DFT results

At the hybrid DFT (HSE06) level, ScGe2TaO8 (#119) shows an ion-clamped dielectric constant of 4.07, an index of refraction (n) of 2.02, an optical anisotropy Δn of 0.114, a reflectance R (hν < Eg) of 0.114 and an electronic part of the polarisability (αel) of 16.2 Å³ per formula unit.

At the hybrid DFT (HSE06) level, Ba3Rh(BO3)3 (#148) shows an ion-clamped dielectric constant of 3.54, an index of refraction (n) of 1.88, an optical anisotropy Δn of 0.093, a reflectance R (hν < Eg) of 0.094 and an electronic part of the polarisability (αel) of 23.2 Å³ per formula unit.